Task: estimate the rev-vdW-DF2 result for cyclo-C(CH2)CHCHCHCH adsorbed on the Hf/N-terminated HfN(100) surface.
Answer: smallest bond length between C of the adsorbate and Hf of the surface 2.34 Å and r_max(C–C), adsorbate-internal bonds 1.46 Å